DFT results

Compound	Symmetry	Case	Functional	Theoretical energy band gap [eV]
Y₂AlInN₄	Cmmm, No. 65	-	optB88-vdW	0.5
TiAlPt10P2	I4/mmm	-	HSE06	0.0
Ta2Se3	P21/m	+0.75% biaxial strain in the (100) plane	HSE06	0.0
AgNiI₄	C2, No. 5	sheared by +4.5% between the [010] and [100] axes	HSE06	0.8